Simulation summary

Task: estimate the DD-r²SCANH with spin-orbit coupling result for triclinic Nb$_{3}$K$_{2}$F$_{9}$ (P$\bar{1}$, no. 2).
Answer: DD-r²SCANH direct–fundamental gap difference E$_{g}$,dir − E$_{g}$ 0.00 eV